DFT results

| crystal | system | theory | remark | reaction energy from the separated reactants to the adsorbed products [eV] |
|---|---|---|---|---|
| α-cristobalite SiO2(101) slab terminated with chlorine at 4.9 atoms/nm² | reaction aniline → NHPh* + H* (by N-H scission, opening one of the surface's Si-O bonds), 1.63 nm² cell | r2SCAN+rVV10 | not checked against measurements | 0.72 |